Calculated properties

- bare (0001) face of ruthenium, hexanethiol adsorbed, 1.01 nm² surface unit cell: r2SCAN+rVV10 shortest distance from the molecule's S to the surface's Ru 2.30 Å, net Bader charge of the adsorbed molecule -0.03 e